formula, symmetry, system, method, remark, result
InAl₃As₂Bi₂, "P3m1, no. 156", -, WC, -, calculated Eg 0.0 eV
Y₃Ru₂Pb, "P4/mmm, no. 123", -, DFT (PBEsol), -, calculated density 8.547 g/cm^3; mean nearest-neighbour distance 2.969 Å; lattice parameter a 3.369 Å; cell parameter along the c axis 11.57 Å; mean distance d_avg of the 14 nearest atoms from the Pb site 3.498 Å
Ba2Bi2O5, Ima2, -3% biaxial strain in the (001) plane, DFT (r2SCAN), -, total energy per atom referenced to zero strain 16.28 meV atom⁻¹; mean biaxial stress (tension positive) -4.396 GPa
C₅H₁₀CdN₄O₄S₂, "P2₁2₁2₁, no. 19", -, rVV10, doubtful, directional harmonic mean hole mass ⟨1/mh*⟩⁻¹ 5.994 m_0
InGaAlSb₃, "P1, no. 1", P1 atomic arrangement, hybrid DFT (HSE06), doubtful: it includes the strain energy of another functional's geometry, enthalpy of formation 0.0 eV per atom
TaVPt₂, "P4/mmm, no. 123", -, PET-OMat-S (machine-learned potential), -, bulk modulus K 228 GPa
AuVF₆, "R3̄, no. 148", "uniaxial strain ∥ [0001]: +3%, transverse dimensions constant", MACE-MPA-0 (machine-learned potential), -, "total energy per atom referenced to zero strain 0.468 meV atom⁻¹; σ (uniaxial, tension positive) 0.278 GPa"
C8H2I4O4, C2/m, -, vdW-DF2, doubtful, electron band mass 1.01 m_0
Ti₆CSe₂, "C2/m, no. 12", -, rMS-RPBEl, -, "near-Fermi-level density of states (DOS, window half-width ≈ 0.2 eV) 0.682 states/eV per atom"
Sr4As2O, I4mm, -, GW (G0W0 from r2SCAN), -, "calculated direct gap Eg,dir 2.261 eV"
M'-yttrium tantalate, -, +2.4% shear deformation between [100] and [010], DFT (r2SCAN), -, total energy per atom referenced to zero strain 1.637 meV atom⁻¹; τ 1.779 GPa
Ba₂Fe₂OSe₂F₂, "I4/mmm, no. 139", -, DFT (PBEsol), -, bulk modulus K 68 GPa
InBi, P-6m2, -1% uniaxial strain along [0001], hybrid DFT (HSE06), "doubtful: the k-mesh, or the interpolation on it, may be too coarse", "near-Fermi-level density of states (DOS, window half-width ≈ 0.2 eV) 0.450 states/eV per atom"
Pt2CuAl4, R-3m, -, DFT (r2SCAN), -, volume per atom 15 Å3/atom
LaFe₂Ge, "P6₃/mmc, no. 194", -, DFT (PBEsol), -, stiffness matrix element C13 45.63 GPa; stiffness matrix element C33 139.9 GPa; stiffness matrix element C44 23.80 GPa; highest spin magnetic moment among all atomic sites 1.409 Bohr magnetons; isotropic Poisson ratio (VRH) 0.316; aggregate compressional wave velocity VP 4.721 km/s
Nb₅Te₂, "I4/mmm, no. 139", biaxially strained by -2% in the (001) plane, r2SCAN+D3(BJ), -, "near-Fermi-level density of states (DOS, window half-width ≈ 0.2 eV) 0.809 states/eV per atom; total energy per atom referenced to zero strain 12.89 meV atom⁻¹; mean biaxial stress (tension positive) -4.684 GPa"